formula & symmetry & functional & atomic volume [Å³/atom] \\
\hline
monoclinic Be$_{2}$PH$_{2}$Cl$_{3}$ & No. 5 & DFT-r2SCAN & 18.0 \\